{"formula": "[Cu(C2H3O2)(H2O)5]+ in water", "case": "octahedral, doublet, ligand bound by 1 carboxyl O; ligand, in any protonation state: acetate", "xc": "B3LYP-D4/C-PCM with no outer waters", "length of the bond between Cu and the carboxyl O of the ligand [Å]": 1.958, "d_min(Cu–OH2) [Å]": 2.025, "greatest copper–oxygen bond length to an aqua ligand [Å]": 2.365}
{"formula": "[Cu(C2H4NO2)2(H2O)](aq)", "case": "square pyramidal, doublet, ligand bound by 2 amine N and 2 carboxyl O; ligand, in any protonation state: glycinate", "xc": "B3LYP-D4/C-PCM with no outer waters", "length of the bond between Cu and the carboxyl O of the ligand [Å]": 1.985, "length of the bond between Cu and the amine N of the ligand [Å]": 2.018, "Cu–O distance to the aqua ligand [Å]": 2.384}
{"formula": "aqueous species Cu(C4H5NO4)(H2O)⁻", "case": "distorted T-shaped, singlet, ligand bound by 1 amine N and 1 carboxyl O; ligand, in any protonation state: iminodiacetate", "xc": "B3LYP-D4/C-PCM with no outer waters", "length of the bond between Cu and the carboxyl O of the ligand [Å]": 1.949, "length of the bond between Cu and the amine N of the ligand [Å]": 2.252, "Cu–O distance to the aqua ligand [Å]": 1.971}
{"formula": "aqueous [Cu(C4H5O6)(H2O)5]⁺", "case": "octahedral, doublet, ligand bound by 1 carboxyl O, protonated at alcohol O ×2 and carboxyl O; ligand, in any protonation state: L-tartrate", "xc": "B3LYP-D4/C-PCM with no outer waters", "length of the bond between Cu and the carboxyl O of the ligand [Å]": 1.970, "d_min(Cu–OH2) [Å]": 2.031, "greatest copper–oxygen bond length to an aqua ligand [Å]": 2.352}
{"formula": "[Cu(C2F3O2)(H2O)3](aq)", "case": "distorted tetrahedral, singlet, ligand bound by 1 carboxyl O; ligand, in any protonation state: trifluoroacetate", "xc": "B3LYP-D4/C-PCM with no outer waters", "length of the bond between Cu and the carboxyl O of the ligand [Å]": 2.011, "d_min(Cu–OH2) [Å]": 2.083, "greatest copper–oxygen bond length to an aqua ligand [Å]": 2.307}
{"formula": "[Cu(C3H2O4)2(H2O)]2- in aqueous media", "case": "square pyramidal, doublet, ligand bound by 4 carboxyl O; ligand, in any protonation state: malonate", "xc": "B3LYP-D4/C-PCM with no outer waters", "length of the bond between Cu and the carboxyl O of the ligand [Å]": 1.975, "Cu–O distance to the aqua ligand [Å]": 2.374}
{"formula": "[Cu(C2H2O2S)(H2O)3](aq)", "case": "square pyramidal, doublet, ligand bound by 1 carboxyl O and 1 thiol S; ligand, in any protonation state: thioglycolate", "xc": "B3LYP-D4/C-PCM with no outer waters", "length of the bond between Cu and the carboxyl O of the ligand [Å]": 1.955, "bond length from Cu to the ligand's thiol S [Å]": 2.264, "d_min(Cu–OH2) [Å]": 2.078, "greatest copper–oxygen bond length to an aqua ligand [Å]": 2.361}